{"compound": "PbYSbI2", "space_group": "P3m1", "method": "r²SCAN+rVV10", "density of states effective mass for electrons [mₑ]": 3.7, "conduction-band effective DOS at room temperature [cm⁻³]": 1.8e+20, "splitting between the lowest and second-lowest conduction bands [eV]": 1.19, "hole mass [mₑ]": 0.51, "mh* (DOS) [mₑ]": 0.48, "valence band effective density of states Nv at room temperature [cm⁻³]": 8.2e+18}
{"compound": "C6H6BFO2", "space_group": "P21/c", "method": "r²SCAN+rVV10", "VB1–VB2 splitting [eV]": 0.00}
{"compound": "BaZr2S4", "space_group": "Cmcm", "method": "r2SCAN meta-GGA", "interband part of Im ε(ω) at a photon energy of 0.5 eV": 24, "interband part of Im ε(ω) at a photon energy of 0.75 eV": 12, "interband part of Im ε(ω) at a photon energy of 1 eV": 5.2, "interband part of Im ε(ω) at a photon energy of 1.25 eV": 3.6, "interband part of Im ε(ω) at a photon energy of 1.5 eV": 4.5, "interband part of Im ε(ω) at a photon energy of 2 eV": 7.6}
{"compound": "HfZrSnC", "space_group": "P63mc", "method": "r2SCAN meta-GGA", "unscreened Drude plasma energy [eV]": 5.00, "lowest bare plasma energy over all polarisations [eV]": 3.73, "lowest volume plasmon energy Ep [eV]": 17.14, "αs (opaque sample) [%]": 46, "light transmittance τv of a 10 nm layer [%]": 27, "width of the hyperbolic region [eV]": 0.00}
{"compound": "CsV(SO4)2", "space_group": "P-3", "method": "HSE06 hybrid DFT", "largest magnitude of the magnetisation integrated over one V-centred atomic sphere [Bohr magnetons]": 1.58}
{"compound": "CrAu14Al", "space_group": "Amm2", "method": "r2SCAN meta-GGA", "enthalpy of formation [eV per atom]": -0.1}
{"compound": "RhPdB", "space_group": "C2/m", "method": "r2SCAN meta-GGA", "electric field gradient Vzz at B [×10²¹ V/m²]": -0.32, "EFG asymmetry (B)": 0.32, "magnitude of e²qQ/h at the B site [MHz]": 0.315, "maximum boron nuclear quadrupole resonance (NQR) frequency [MHz]": 0.160}
{"compound": "germanium monosulfide", "space_group": "P63mc", "method": "r²SCAN+rVV10", "dE_g/dP [meV/GPa]": -517, "computed band gap volume deformation potential [eV]": 9.06, "computed hydrostatic deformation potential of the lowest direct gap (dE/d ln V) [eV]": 6.45, "bulk modulus [GPa]": 17.5, "observed": "GeS (alpha-SnS type, Pnma): bulk modulus 40.7 GPa"}